An O atom (bonded to 1 In and 2 Zn; 2.87 Å from the defect) at an O vacancy (charge +2; the missing O was bonded to 1 In, 1 Ga and 1 Zn; nearest metals Zn at 2.1 Å, In at 2.5 Å, Ga at 3.0 Å, Ga at 3.1 Å and Ga at 3.5 Å) in amorphous InGaZnO4 (cooled at 270 K/ps) was studied in DFT (r2SCAN) (remark: not checked against measurements; a learned potential made the glass; without the cell's charged background, about 0.2 eV higher per unit of positive charge; with the core hole its sign may differ), where its initial-state O 1s binding-energy shift (relative to its element's mean in the defect-free film) equals -0.13 eV and its initial-state O 1s binding-energy shift (relative to the same atom without the defect) equals 0.73 eV.